polar orthorhombic (Pca21) HfO2 with Gd on 6.25% of the cation sites, Sc on 6.25% of the cation sites and compensating vacancies on 3.12% of the O sites (stress-free, one quasi-random Hf28Gd2Sc2O62 cell) was studied in r²SCAN (remark: not checked against measurements), where its bulk modulus (Voigt–Reuss–Hill average) equals 210 GPa and its G_VRH equals 100 GPa.
Within r²SCAN, an In atom (bonded to 5 O; 2.62 Å from the defect) at interstitial H (charge +1; as a hydroxyl; nearest metals Ga at 2.4 Å, In at 2.6 Å, Zn at 2.8 Å, Ga at 3.2 Å and Zn at 3.3 Å) in amorphous InGaZnO4 with a low mass density of 4.75 g cm⁻³ (remark: not checked against measurements; a learned potential made the glass; without the cell's charged background, about 0.2 eV higher per unit of positive charge; with the core hole its sign may differ) is found to have an initial-state In 1s core-level binding energy shift relative to the In average in the defect-free film of -0.23 eV and an initial-state contribution to the In 1s binding energy shift, referenced to the same atom with no defect present of 0.48 eV.
the reaction SiFCH3* → CH3* + SiF* on Si-terminated Mo3Si(110) was studied in r2SCAN+rVV10//rev-vdW-DF2 (remark: the same calculation in rev-vdW-DF2 missed its lab check), where its activation barrier relative to the adsorbed reactant equals 1.05 eV.
Within PBEsol + Landauer transport, the Σ5 (210)[001] symmetric tilt grain boundary in C11b WSi2 (remark: the same calculation in r2SCAN missed its lab check on pure metals' clean boundaries; sensitive to the cell, as the crystal has few channels) is found to have an areal resistance of 8.20 fΩ m², an average electron reflection coefficient of 53.1 % and a Landauer G/A of 0.06471 ×10¹⁵ S/m².
RuCp2 adsorbed on dried amorphous SiO2, with strained, exposed Si and 1.4 free OH per nm² (undissociated, 0.69 molecules/nm²) was studied in CCSD(T)-corrected RPA+rSE//r2SCAN+rVV10 (remark: not checked against measurements; the cluster correction is less sure than usual; one small patch, and a learned potential made the glass; the surface is metastable, as it has a lower form), where its ΔE_ads (negative means binding) equals -0.70 eV.
The mean spectrum of 8 random O atoms in amorphous indium gallium zinc oxide with an atomic ratio of In:Ga:Zn = 2:1:1 (undefected host, quenched structure no. 3, broadening width 1 eV, energies corrected to reproduce the experimental peak in ZnO) was studied in r2SCAN with a full core hole (remark: not checked against measurements; a learned potential made the glass), where its O K-edge σ_abs at peak 1 of 2 equals 0.90 Mb and its X-ray absorption cross-section σ at the 2nd of 2 O K-edge peaks equals 0.75 Mb.
The Si_i defect in α-quartz GeO2 (at the chemical-potential limit giving the lowest formation energy, Δμ(Si) = -3.78 eV (elemental reference)) was studied in r2SCAN with HSE06 band edges (remark: a lower state may be missing; not checked against measurements), where its defect formation energy at the valence band maximum (q = +1) equals 1.88 eV.
Within rev-vdW-DF2//r2SCAN+rVV10, MeNH2 adsorbed on hydroxylated monoclinic HfO2(-111), with 2.3 terminal OH and 2.3 bridging OH per nm² (undissociated, 0.76 molecules/nm²) (remark: not checked against measurements) is found to have a ΔE_ads (negative means binding) of -1.44 eV.